{"compound": "SrZnSbH", "space_group": "P3m1", "method": "HSE06 hybrid DFT", "theoretical direct band gap [eV]": 2.190, "harmonic average of the effective mass of holes over crystal directions [m_e]": 0.191}
{"compound": "YAlN2", "space_group": "I-42d", "method": "mTASK", "theoretical direct band gap [eV]": 4.299}